Compound & Case & Method & Remark & W-C bond length (min) [Å] & Longest W–C bond [Å] & z coordinate relative to the highest non-hydrogen atom of the slab without adsorbate [Å] \\
\hline
amorphous Al$_{2}$O$_{3}$ surface with F at an areal density of 7.2 atoms/nm² & W atom (bonded to 6 C) of intact adsorbed W(CO)6, coverage 0.90 × 10¹⁴ cm⁻² & r2SCAN+rVV10 & one small patch, and a learned potential made the glass; the surface is metastable, as it has a lower form & 1.99 & 2.08 & 2.0 \\